Simulation summary

| compound | space group | case | method | remark | result | expt. |
|---|---|---|---|---|---|---|
| NaCl-type gallium nitride | - | - | mBJ | - | calculated widest gap near the Fermi level 2.300 eV; calculated gap between filled and empty levels 2.300 eV | GaN (P63mc): band gap = 3.44 eV (direct) |
| hexagonal perovskite barium nickelate | - | substitutional gold impurity at the nickel site (Au_Ni), 1 in 6 | SCAN | doubtful: it includes the strain energy of another functional's geometry | substitution energy 4.11 eV | - |
| GeCu2O4 | Fddd | - | GGA-PBEsol | doubtful | calculated widest gap near the Fermi level 0.279 eV | - |
| Al6PAs3Sb2 | Pm | substitutional tin impurity at the aluminum site (Sn_Al) (site 2 of 6), 8.33% Sn | r²SCAN | - | lattice constant a 7.124 Å; lattice constant b 4.173 Å; lattice constant c 10.10 Å; mean distance from the doped site to its 4 nearest neighbours 2.676 Å; change in volume per atom 2.018 % | - |
| Cs5HBr4 | I4/mmm | - | PET-OMat-S (machine-learned potential) | - | formation energy -1.55 eV per atom | - |
| MnSe | P63/mmc | - | DFT-LDA | not the ground state | density of states within about 0.4 eV of the Fermi level 1.017 states/eV per atom; spin polarisation near the Fermi level -29.86 %; largest spin moment on one atom 3.280 μB | - |
| VPdAg | C2/c | - | GGA-PBEsol | - | calculated band gap 0.00 eV | - |
| (1 0 0)-oriented NbIr surface | Pmma | 20.5 Å film | HSE | - | density of states within about 0.2 eV of the Fermi level 0.531 states/eV per atom | - |
| PtAg4Cu3 | Pmmm | - | GGA-PBEsol | - | transverse speed of sound in a polycrystal 1.948 km/s; elastic Debye temperature 267.8 K | - |
| TiTaFeCo | F-43m | (110) surface, 4.2 Å film | r²SCAN | doubtful | surface energy 2.45 J/m² | - |
| Au3Cu2 | Immm | - | TM | - | density of states within about 0.2 eV of the Fermi level 0.283 states/eV per atom | - |
| (11-20)-oriented BaGdO2 surface | R-3m | 5.3 Å film | HSE | - | calculated band gap 0.00 eV | - |
| (1 0 0)-oriented CoPdNi2 surface | I-4m2 | 3.6 Å film | HISS | doubtful: the cells may be in different spin or electronic states, so their differences needn't come from the stated change | net magnetic moment 1.07 μB per atom | - |
| Cu3InO6 | C2/m | substitutional gold impurity at the copper site (Au_Cu) (4-fold site), 1 in 9 | PBEsol+DMFT | - | largest lasting moment of a d shell in the paramagnet 0.449 μB; largest instantaneous moment of a d shell 1.014 μB | - |
| Zr6IrSe2 | P-62m | - | r²SCAN | - | volume 20.0 Å³ per atom | - |
| NbRu2Ni | P4/mmm | substitutional titanium impurity at the niobium site (Ti_Nb), 1 in 8 | r²SCAN | - | density of states within about 0.4 eV of the Fermi level 0.797 states/eV per atom | - |